{"compound": "CdZrF6", "space_group": "Fm-3m", "system": "neutral Zr vacancy, 32-atom cell, from the pure elements", "method": "PBEsol", "formation energy [eV]": 22.91}
{"compound": "geikielite (MgTiO3)", "space_group": "R-3", "system": "(10-11) surface, 8.3 Å film", "method": "r2SCAN+D3(BJ)", "surface energy [J/m2]": 1.81}
{"compound": "α-tin(II) sulfide", "system": "Cd-on-Sn substitution (Cd(Sn)), 1 in 16", "method": "HSE06", "substitution energy [eV]": 0.09}
{"compound": "Cs4HCl2Br", "space_group": "No. 10", "method": "r²SCAN", "lattice constant a [Å]": 8.564, "lattice constant b [Å]": 4.948, "lattice constant c [Å]": 8.582}
{"compound": "AuSb3Se3", "space_group": "No. 11", "system": "Si-on-Sb substitution (Si(Sb)) (next to 2 Au and 3 Se), 1 in 12", "method": "r²SCAN", "substitution energy [eV]": 0.37}
{"compound": "Ti4BN2", "space_group": "No. 63", "system": "neutral Ti vacancy (V(Ti)) (next to 3 N), 42-atom cell", "method": "MVS", "density of states within about 0.4 eV of the Fermi level [states/eV per atom]": 0.468}
{"compound": "Ga3B5N4As4", "space_group": "No. 8", "system": "neutral As on the Ga site (As(Ga)) (next to 1 N), 32-atom cell", "method": "r²SCAN", "largest shift of a host atom [Å]": 0.487}
{"compound": "ZrNi2Si2", "space_group": "No. 129", "system": "(100)-oriented surface, 5.7 Å film", "method": "r2SCAN+rVV10", "density of states within about 0.2 eV of the Fermi level [states/eV per atom]": 0.575}
{"compound": "potassium metaborate", "space_group": "No. 167", "system": "neutral O vacancy (V(O)) (6-fold site), 48-atom cell", "method": "HSE06", "mean outward shift of the defect site's first shell of neighbours [Å]": -0.046, "largest shift of a host atom [Å]": 0.081}
{"compound": "BaCaTe4", "space_group": "No. 125", "system": "(100)-oriented surface, 10.3 Å film", "method": "GW (G0W0 from PBEsol)", "calculated band gap [eV]": 2.25}
{"compound": "Pd4Ag5Sn3", "space_group": "No. 156", "system": "Li-on-Ag substitution (Li(Ag)) (site 2 of 5), 1 in 20", "method": "r²SCAN", "lattice constant a [Å]": 3.119, "lattice constant c [Å]": 26.23, "mean distance from the doped site to its 12 nearest neighbours [Å]": 3.028, "change in volume per atom [%]": -0.011}
{"compound": "Cd3Hg2Se5", "space_group": "No. 160", "system": "(11-20)-oriented surface, 4.3 Å film", "method": "HSE06", "mean distance to the nearest neighbour [Å]": 2.575, "distance between the film's outermost nuclei [Å]": 2.614, "shortest distance between two atoms [Å]": 2.572}
{"compound": "CsPbTlCl6", "space_group": "No. 149", "method": "PBEsol", "calculated band gap [eV]": 2.05}
{"compound": "SrZrPI", "space_group": "No. 160", "system": "(11-20)-oriented surface, 4.0 Å film", "method": "PBEsol", "density of states within about 0.2 eV of the Fermi level [states/eV per atom]": 1.075}
{"compound": "RhPt2", "space_group": "No. 141", "system": "(001)-oriented surface, 5.8 Å film", "method": "HISS", "remark": "doubtful: it includes the strain energy of another functional's geometry", "surface energy [J/m2]": 2.44}
{"compound": "CaPd3Si2", "space_group": "No. 44", "system": "Hf-on-Ca substitution (Hf(Ca)) (site 2 of 2), 1 in 6", "method": "r²SCAN", "substitution energy [eV]": 1.84}